Crystal & Space group & Case & Method & Remark & Result \\
\hline
amorphous Ga-Zn oxide (Ga:Zn = 5:1) & - & O atom (bonded to 3 Ga; 3.08 Å from the defect) at an O vacancy holding one H (charge -1; as H on metal; the missing O was bonded to 3 Ga; nearest metals Ga at 1.8 Å, Ga at 1.8 Å, Ga at 1.9 Å, Zn at 3.6 Å and Ga at 3.6 Å) & r2SCAN & such values missed their lab check; a learned potential made the glass; metals trap two of the electrons & ¹⁷O quadrupole coupling C_Q (eQV_zz/h) 5.41 MHz; electric field gradient asymmetry parameter 0.29 \\
clean In$_{0.5}$Ga$_{0.5}$As(110) surface & - & surface In atom (bonded to 3 As, and to Cl of the adsorbate; 0.3 Å below the adsorbate-free surface's top heavy atom) beside reacted HCl (split into Cl (on In) and H (on As)), adsorbate coverage of 0.69 per nm² & r2SCAN ΔSCF on r2SCAN+rVV10 geometries & its lab check passed, but had no case like this; the alloy is an ordered stand-in; other products may be lower & In 3d5/2 BE shift from the substrate signal -0.20 eV; In 3d5/2 BE shift from the substrate line (initial-state part only) -0.45 eV; In 3d5/2 XPS shift due to final-state effects, measured from the substrate's own peak 0.25 eV \\
InP & P6$_3$mc & hexagonal wurtzite, tensile loading parallel to [0001], cell otherwise free to deform & RPBE & the same calculation in r2SCAN missed its lab check & ideal strength in tension (first peak of the true stress vs. strain curve) 9.28 GPa \\
bare β-Ga2O3(010) & - & C atom (bonded to 3 H and Si; one of 3 alike) of intact adsorbed SiMe3Cl, coverage 0.73 per nm² & HSE06 ΔSCF on r2SCAN+rVV10 geometries & not checked against measurements; the surface is metastable, as it has a lower form; at best metastable, as a reacted form is lower & C 1s core-level shift with respect to C bound to 3 H and Si in gaseous trimethylchlorosilane 0.70 eV \\
α-quartz SiO$_2$(10$\bar{1}$0) with 7.6 vicinal silanols per nm² & - & etch step (*O)3SiF + H2O(g) → (*O)2SiF(OH) + *OH (H2O breaking the Si-O back bond), 1.31 nm² surface cell & transition-state theory on HSE06-D3(BJ)//r2SCAN+rVV10 with a ωB97M-V cluster correction & r2SCAN+rVV10 missed its lab check on barriers & log₁₀[r(1 Torr, 250 °C)/s⁻¹] for reaction from the gas phase (r per free site) -7.5; log₁₀[r(1 Torr, 600 °C)/s⁻¹] for reaction from the gas phase (r per free site) -3.8; base-10 logarithm of the first-order rate constant in s⁻¹ for reaction of the adsorbed reactant at 25 °C -15.1; base-10 logarithm of the first-order rate constant in s⁻¹ for reaction of the adsorbed reactant at 250 °C -3.5; base-10 logarithm of the first-order rate constant in s⁻¹ for reaction of the adsorbed reactant at 600 °C 2.6 \\
polar o-Hf$_{0.5}$Zr$_{0.5}$O$_2$ with 6.25% of the cations replaced by Ca and 3.12% of the O sites left vacant as compensation & - & (111) film, biaxial strain ε = -2%, one Hf$_{15}$Zr$_{15}$Ca$_2$O$_{62}$ quasirandom cell, lowest-lying unconstrained +P to −P path found, 32 f.u. & HSE06 on r2SCAN+rVV10 geometries & not checked against measurements & switching barrier E$_b$ 17.5 meV per formula unit \\
β-Si$_3$N$_4$ & P6$_3$/m & Tc$_\text{Si}$, spin-polarized, total moment 1 μB at charge state +2 and 2 μB at charge state +1 & DD-r2SCAN & such barriers missed their lab check, and real ones can be far lower & classical hole capture barrier at charge +1 from the configuration coordinate diagram 0.01 eV; Marcus hole-capture barrier, q = +1 0.01 eV \\
vacant As site near the interface of Al$_2$O$_3$ with As-terminated GaAs(001) & - & depth 0.7 Å into GaAs from interface 1 (top As-terminated GaAs(001)/Al$_2$O$_3$ interface), bonded to 2 Al and 2 Ga & HSE06 & one site in one model; the defect moves or rebonds away from this site & integrated spin density in charge state -1 0.00 μ_B; shortest Ga···Ga separation across the vacancy, charge state -1 2.43 Å \\
post-reactive complex for ReCl$_5$ + BH$_3$ → ReHCl$_4$ + BH$_2$Cl (ligand exchange, gas phase) & - & S = 1 & PW6B95-D3(BJ)//ωB97X-D3(BJ) & not checked against measurements; strong spin-orbit coupling is left out & ΔH_298 with respect to the isolated reactants -110.6 kJ mol⁻¹ \\
4H-SiC & P63mc & interstitial Ru, net spin 1 μB at charge +1 and 0 μB at charge 0, in a metastable form at charge +1 & HSE06 & one charge is never the lowest (negative U); from an extrapolated curve; such barriers missed their lab check, and real ones can be far lower & classical hole capture barrier at charge 0 from the configuration coordinate diagram 1.24 eV \\
a-InGaZnO (In:Ga:Zn = 1:1:2) & - & In atom (bonded to 6 O; 3.81 Å from the defect) at an O vacancy (charge +2; the missing O was bonded to 2 In and 2 Zn; nearest metals Zn at 2.3 Å, In at 2.3 Å, In at 2.4 Å, Zn at 2.9 Å and Zn at 3.2 Å) & r2SCAN & such values missed their lab check, which had only other elements; a learned potential made the glass; includes a lasting rearrangement of the glass; the sign means little, as η is near 1 & quadrupole coupling constant C_Q of ¹¹⁵In 148 MHz; electric field gradient asymmetry parameter 0.93 \\
O interstitial near the amorphous HfO$_2$/amorphous InGaZn$_4$O$_7$ interface & - & distance to interface 1 = 2.4 Å, in a-HfO$_2$, local coordination 3 Hf + 1 O at q = +2, 4 Hf at q = -2 & HSE06 & one site in one model; one charge is only metastable; includes a wider rearrangement of the stack; the defect moves or rebonds away from this site; not converged with the cell's size; this method missed its lab check; includes rebonding & mass-weighted structural difference between the equilibrium geometries in charge states 0 and -1 24.4 amu^½ Å \\